DFT (r2SCAN) predicts that Th3Ge2 [No. 127] has a plasma frequency of 2.89 eV, a rms Fermi velocity of 3.22 ×10⁵ m/s, a resistivity times mean free path of 21.1 ×10⁻¹⁶ Ω m², a lowest plasma frequency of 2.65 eV, a highest plasma frequency of 3.01 eV and a resistivity times mean free path along best axis of 19.9 ×10⁻¹⁶ Ω m².